First-principles data

## one Fe atom on a perfect, vacancy-free 1H-WS2 ML sheet (freestanding)
RPBE on r²SCAN+rVV10 geometries results
remark: the same calculation in r2SCAN+rVV10 missed its lab check
binding energy at the global-minimum site with respect to the free atom, positive if bound: 1.21 eV
transition-state energy relative to the isolated atom, for passage through the sheet: 1.75 eV

## Re adatom on freestanding h-BN monolayer with one missing hexagonal ring (six atoms)
rev-vdW-DF2 on r²SCAN+rVV10 geometries results
remark: the same calculation in r2SCAN+rVV10 missed its lab check; a second code binds it more weakly
binding energy at the global-minimum site with respect to the free atom, positive if bound: 6.35 eV